First-principles data

| Crystal | Space group | System | Method | Cell volume per atom [Å³/atom] |
|---|---|---|---|---|
| InCo₆Fe₅ | Immm, #71 | (001) biaxial strain, ε = -0.8% | r2SCAN meta-GGA | 11.9 |